ZnSiSb2 in I-42d, carriers: electrons; a thermal average over PBEsol's bands (fitted to HSE06's, with spin-orbit coupling); electron conductivity mass m*c from the HSE06 band structure: 0.285 m₀
CsRhTe2 in R-3m, #166, carriers: electrons; a thermal average over PBEsol's bands (fitted to HSE06's, with spin-orbit coupling); electron conductivity mass m*c from the HSE06 band structure: 0.267 m₀
CdIn2SiP4 in I-42m, carriers: electrons; a thermal average over PBEsol's bands (fitted to HSE06's); electron conductivity mass m*c from the HSE06 band structure: 0.158 m₀
zinc-blende AlP in F-43m, #216; a thermal average over PBEsol's bands (fitted to HSE06's); electron conductivity mass m*c from the HSE06 band structure: 0.335 m₀
Cu2Al2Te3Se in C2, #5; a thermal average over PBEsol's bands (fitted to HSE06's, with spin-orbit coupling); electron conductivity mass m*c from the HSE06 band structure: 0.210 m₀
BaMg2BiSb in P2/m, #10; a thermal average over PBEsol's bands (fitted to HSE06's, with spin-orbit coupling); electron conductivity mass m*c from the HSE06 band structure: 0.402 m₀
In2Al3Sb5 in C2, #5, carriers: electrons; a thermal average over PBEsol's bands (fitted to HSE06's, with spin-orbit coupling) (remark: not converged); electron conductivity mass m*c from the HSE06 band structure: 0.165 m₀
Be3P2 in P213, #198, carriers: electrons; a thermal average over PBEsol's bands (fitted to HSE06's); electron conductivity mass m*c from the HSE06 band structure: 0.706 m₀
Sr4SnO6 in R-3c; a thermal average over PBEsol's bands (fitted to HSE06's); electron conductivity mass m*c from the HSE06 band structure: 0.369 m₀
HgCd3S4 in P-43m, #215; a thermal average over PBEsol's bands (fitted to HSE06's); electron conductivity mass m*c from the HSE06 band structure: 0.156 m₀
PdO2 in P-3m1, carriers: electrons; a thermal average over PBEsol's bands (fitted to HSE06's); electron conductivity mass m*c from the HSE06 band structure: 0.898 m₀
BaSn2Te3 in P-3m1, #164, carriers: both; a thermal average over PBEsol's bands (fitted to HSE06's, with spin-orbit coupling); electron conductivity mass m*c from the HSE06 band structure: 0.203 m₀; conductivity effective mass of holes from the HSE06 band structure: 0.230 m₀
Ag2InAlSe4 in I-4, #82, carriers: electrons; a thermal average over PBEsol's bands (fitted to HSE06's); electron conductivity mass m*c from the HSE06 band structure: 0.153 m₀
KPrCdZnS4 in P3m1, #156, carriers: electrons; a thermal average over PBEsol's bands (fitted to HSE06's); electron conductivity mass m*c from the HSE06 band structure: 0.587 m₀
Ca3Mg2Cu2As4 in P-3m1, #164, carriers: electrons; a thermal average over PBEsol's bands (fitted to HSE06's); electron conductivity mass m*c from the HSE06 band structure: 0.450 m₀
CdInAlTe4 in I-4, #82; a thermal average over PBEsol's bands (fitted to HSE06's, with spin-orbit coupling); electron conductivity mass m*c from the HSE06 band structure: 0.419 m₀
Zn2GeSiN4 in I-4, #82, carriers: electrons; a thermal average over PBEsol's bands (fitted to HSE06's); electron conductivity mass m*c from the HSE06 band structure: 0.285 m₀
BeSiP2 in I-42d, carriers: electrons; a thermal average over PBEsol's bands (fitted to HSE06's); electron conductivity mass m*c from the HSE06 band structure: 0.353 m₀
anatase TiO2 in I41/amd; a thermal average over PBEsol's bands (fitted to HSE06's); electron conductivity mass m*c from the HSE06 band structure: 0.634 m₀; conductivity effective mass of holes from the HSE06 band structure: 1.727 m₀
CuAlTeSe in I212121, #24, carriers: electrons; a thermal average over PBEsol's bands (fitted to HSE06's, with spin-orbit coupling); electron conductivity mass m*c from the HSE06 band structure: 0.176 m₀
BeP2 in P21/c, #14, carriers: electrons; a thermal average over PBEsol's bands (fitted to HSE06's); electron conductivity mass m*c from the HSE06 band structure: 0.493 m₀
RbPrCdS3 in P63mc, #186, carriers: electrons; a thermal average over PBEsol's bands (fitted to HSE06's); electron conductivity mass m*c from the HSE06 band structure: 0.298 m₀
Rb2Sn2S3 in I213, #199; a thermal average over PBEsol's bands (fitted to HSE06's, with spin-orbit coupling); electron conductivity mass m*c from the HSE06 band structure: 0.782 m₀; conductivity effective mass of holes from the HSE06 band structure: 0.494 m₀
beta-Be3N2, carriers: electrons; a thermal average over PBEsol's bands (fitted to HSE06's); electron conductivity mass m*c from the HSE06 band structure: 0.345 m₀
FeOCl-type TiNBr, carriers: electrons; a thermal average over PBEsol's bands (fitted to HSE06's); electron conductivity mass m*c from the HSE06 band structure: 0.508 m₀
CsPrMgCd2S5 in P3m1, #156, carriers: electrons; a thermal average over PBEsol's bands (fitted to HSE06's); electron conductivity mass m*c from the HSE06 band structure: 0.277 m₀
CuBS2 in I-42d, #122, carriers: electrons; a thermal average over PBEsol's bands (fitted to HSE06's); electron conductivity mass m*c from the HSE06 band structure: 0.414 m₀
TlInF6 in Pmn21, carriers: electrons; a thermal average over PBEsol's bands (fitted to HSE06's); electron conductivity mass m*c from the HSE06 band structure: 0.399 m₀
Ba2CuBi in Fm-3m, #225, carriers: electrons; a thermal average over PBEsol's bands (fitted to HSE06's); electron conductivity mass m*c from the HSE06 band structure: 0.172 m₀
InGa3O6 in R3, #146, carriers: electrons; a thermal average over PBEsol's bands (fitted to HSE06's); electron conductivity mass m*c from the HSE06 band structure: 0.247 m₀
alpha-ZrNI, carriers: electrons; a thermal average over PBEsol's bands (fitted to HSE06's); electron conductivity mass m*c from the HSE06 band structure: 0.447 m₀
AlSi2P in R3m, #160, carriers: electrons; a thermal average over PBEsol's bands (fitted to HSE06's); electron conductivity mass m*c from the HSE06 band structure: 0.348 m₀